Simulation summary

HSE03 gives a neutral Y monovacancy (VY) in D03 YMg3 (32 atoms/cell) a density of states within about 0.4 eV of the Fermi level of 0.425 states/eV per atom.